First-principles data

formula, symmetry, case, method, remark, result, measured
Rh₇Ru, Fm3̄m, "neutral Ru-on-Rh antisite (Ru_Rh) (next to 12 Rh), 32-atom cell, Rh-rich", DFT (LDA), doubtful: it includes the strain energy of another functional's geometry, formation energy E_f -0.28 eV, -
GeHfMg₂O₆, R3, -, AM05, -, conduction-band effective mass 0.47 m_0, -
FeLaO₆SnSr, Pc, "Al at the Sn position (Al_Sn), 1 in 4", DFT-r2SCAN, not the ground state, a-axis length 5.606 Å; unit-cell edge length b 5.595 Å; c-axis length 9.676 Å; average distance from the dopant site to its 6 nearest neighbors 1.944 Å; change in average atomic volume -3.225 %, -
tilasite (AsCaFMgO₄), -, "P at the O position (P_O) (3-fold site), 6.25% P", DFT-HSE06, -, a-axis length 6.769 Å; unit-cell edge length b 9.045 Å; c-axis length 7.223 Å; mean shortest interatomic distance from the doping site 2.191 Å; change in average atomic volume 4.239 %, -
CdS₅SeZn₅, Cm, "neutral interstitial S (Sᵢ), 36-atom cell", DFT-HSE06, -, maximum change in position of a host atom 1.074 Å, -
YB, R-3m, "Cl substituting for B, 1 in 14", PET-MAD-S 1.6 (machine-learned potential), -, substitution energy E_sub 1.68 eV, -
In₅Pt, I4/mcm, "neutral Pt vacancy (V_Pt), 24-atom cell, Pt-rich", DFT-PBEsol, doubtful, formation energy E_f 1.77 eV, -
BHfRh₃, Pm3̄m, "neutral B vacancy (V_B), 35-atom cell, from the pure elements", SCAN+rVV10, doubtful: it includes the strain energy of another functional's geometry, formation energy E_f 0.08 eV, -
Au3CuIn, -, "(100) film, about 8 Å thick (on the ordered crystal's own axes), with Ga for the outermost In", DFT-PBEsol, -, mean nearest-neighbour distance 2.603 Å; thickness d from the bottommost to the topmost atom 6.120 Å; shortest interatomic distance between a substituted site and the remainder of the film 2.580 Å, -
HfN₅NbZr₃, R3m, "neutral Zr vacancy (V_Zr) (site 1 of 3), 30-atom cell", DFT-PBEsol, -, "near-Fermi-level density of states (DOS, window half-width ≈ 0.4 eV) 0.321 states/eV per atom", -
Al₃Co₂Fe(110), P4/mmm, 6.0 Å film, DFT-r2SCAN, doubtful, work function Φ 4.73 eV, -
Cd5HgSe6, P31m, -, DFT-PBEsol, -, formation energy from the elements -0.50 eV/atom, -
Mo₂Ti₃Zn(101), P4/mmm, 6.0 Å film, r²SCAN+SOC, -, work function Φ 3.43 eV, -
Al₂Au₃, R3̄m, "neutral interstitial Au (Auᵢ), 35-atom cell, Au-rich", r²SCAN+SOC, doubtful: it includes the strain energy of another functional's geometry, formation energy E_f 1.19 eV, -
O₄Sc₂Zn, Fd3̄m, "Pb at the Sc position (Pb_Sc), 1 in 8", DFT-PBEsol, doubtful, M_tot per cell 0.246 Bohr magnetons; largest local spin magnetic moment μ_spin 0.046 Bohr magnetons, -
Co₄Ni₃Ru(110), Pmm2, 4.1 Å film, DFT-HSE06, doubtful: it includes the strain energy of another functional's geometry, specific surface energy 1.79 J m-2, -
HfTi2Al2, P4/mbm, "(100) surface, 7.4 Å film", DFT-PBEsol, -, specific surface energy 2.14 J m-2, -
magnetite (Fe3O4), Fd-3m, "Pb substituting for Fe (4-fold site), 16.7% Pb", PBEsol+SOC, -, "near-Fermi-level density of states (DOS, window half-width ≈ 0.4 eV) 0.777 states/eV per atom; M_tot per cell 22.12 Bohr magnetons; largest local spin magnetic moment μ_spin 3.839 Bohr magnetons; maximum absolute local orbital moment 0.064 Bohr magnetons", -
La3TlC, Pm-3m, -, DFT-HSE06, -, "near-Fermi-level density of states (DOS, window half-width ≈ 0.4 eV) 0.481 states/eV per atom", -
Ag2SnSe3, Fdd2, "Cd substituting for Ag (site 1 of 3), 1 in 8", DFT-r2SCAN, -, calculated maximum bandgap in the neighbourhood of the Fermi energy 0.452 eV; calculated E_LUMO − E_HOMO 0.000 eV, "undoped Ag2SnSe3 (phase not stated): band gap 0.81 eV (293 K, photoelectric measurements)"
CaN₄P₂, Cc, -, DFT-HSE06, -, calculated maximum bandgap in the neighbourhood of the Fermi energy 5.018 eV; calculated E_LUMO − E_HOMO 5.018 eV, -
O₄PtSn(100), Cmmm, 16.3 Å film, DFT-r2SCAN, -, work function Φ 7.10 eV, -
Al₂Fe₃Ti, P4/mmm, -, DFT-PBEsol, -, atomic volume 11.8 A^3/atom, -
BN₂Zr₄, P2₁/m, "As at the N position (As_N), 1 in 8", DFT-r2SCAN, -, a-axis length 3.372 Å; unit-cell edge length b 11.40 Å; c-axis length 5.686 Å; average distance from the dopant site to its 6 nearest neighbors 2.541 Å; change in average atomic volume 4.656 %, -